Formula	Space group	Theory	Average nearest-neighbor distance at the 2-coordinate Pb site [Å]
MoPbO2	C2/m	rVV10	2.537